crystal, symmetry, case, functional, remark, electron affinity [eV]
(111)-oriented L12 Cu3Al surface, -, 4.3 Å thick film, DFT-PBE, -, 4.68
Sb4SeS5, "Cm, monoclinic", "two-dimensional structure, 1L", PBE0@PBE, doubtful, 4.37